DFT results

With revTPSS, we obtain for the W$_2$MoSiGe$_5$(001) surface (space group C2) (d$_{slab}$ = 20.2 Å) (remark: doubtful: it includes the strain energy of another functional's geometry) a surface energy γ of 1.52 J/m².